First-principles data

## β-Si3N4 (P6_3/m), H–P complex (H_i–P_Si), charge -1, spin 1/2, about C1 symmetry, nucleus: Si with 4 N at 1.74 to 1.75 Å, 3.0 Å from the atom with the most spin
DD-PBE0 on HSE06 geometries results
remark: this charge is never the stable one
∫(ρ↑ − ρ↓) dV over the atom's Voronoi cell: 0.008 electrons

## amorphous In-Ga mixed oxide with a molar In-to-Ga ratio of 2:1, O atom (bonded to 1 In and 2 Ga; 3.30 Å from the defect) at an O vacancy holding one H (charge -1; as H on metal; the missing O was bonded to 2 In and 1 Ga; nearest metals In at 1.4 Å, In at 1.9 Å, Ga at 2.2 Å, In at 3.4 Å and In at 3.4 Å)
r2SCAN results
remark: such values missed their lab check; a learned potential made the glass; metals trap two of the electrons, and in HSE06 such forms are almost never as stable as charge +1
¹⁷O quadrupole coupling constant (C_Q): 5.14 MHz
electric field gradient asymmetry parameter: 0.09